Simulation summary

AgThNSe (P4/nmm) was studied in HSEsol, where its calculated smallest direct gap equals 1.64 eV, its density ρ equals 9.35 g cm⁻³ and its decomposition energy ΔEd (compound minus competing phases) equals -30 meV/atom.